Formula; Symmetry; Functional; Electron effective mass [electron masses]
In4AlAs5; I-4; r2SCAN; 0.04